Calculated properties

We ran r2SCAN on an In atom (bonded to 6 O at 2.14 to 2.24 Å) in amorphous form of In2O3 (defect-free, quenched sample 7) (remark: such values missed their lab check, which had only other elements; a learned potential made the glass) and found that its quadrupole coupling C_Q of ¹¹⁵In is 119 MHz and its field-gradient asymmetry η is 0.86.

We ran G0W0@ωB97X-D3(BJ)//ωB97X-D3(BJ) on gaseous TiCl3(NCO) (name: trichloro(isocyanato)titanium) (remark: not checked against measurements) and found that its binding energy of occupied level 7 (counted from the highest, with levels of like energy grouped) is 13.9 eV, its binding energy of occupied level 8 (counted from the highest, with levels of like energy grouped) is 16.5 eV, its binding energy of occupied level 9 (counted from the highest, with levels of like energy grouped) is 17.1 eV, its binding energy of occupied level 10 (counted from the highest, with levels of like energy grouped) is 18.3 eV, its binding energy of occupied level 11 (counted from the highest, with levels of like energy grouped) is 25.1 eV and its binding energy of occupied level 12 (counted from the highest, with levels of like energy grouped) is 29.1 eV.

We ran HSE06 on oxygen interstitial (O_i) in amorphous In-Ga oxide with In:Ga = 3:1 (at a site where it rests at charge 0 as a peroxide ion, with O bonded to In at 2.11 Å, In at 2.13 Å, and O bonded to In at 2.12 Å, Ga at 2.14 Å) (remark: a learned potential made the glass; not checked against measurements, and a related check on crystals missed; a single hole may be bound too weakly; one site in one model; includes a lasting rearrangement of the glass) and found that its transition level below conduction band (0/-1) is 0.62 eV, its transition level below conduction band (-1/-2) is 1.02 eV, its transition level above valence band (0/-1) is 1.64 eV and its transition level above valence band (-1/-2) is 1.23 eV.

When an O vacancy near the interface of orthorhombic HfO2(100) on amorphous Al2O3 (5.8 Å into the orthorhombic HfO2 from interface 2, at a site bonded to 3 Hf) is calculated with HSE06 (remark: one site in one model; a metastable level; this method missed its lab check), the transition level above valence band of amorphous Al2O3 (-1/-2) is 4.78 eV and the transition level below conduction band of amorphous Al2O3 (-1/-2) is 0.65 eV.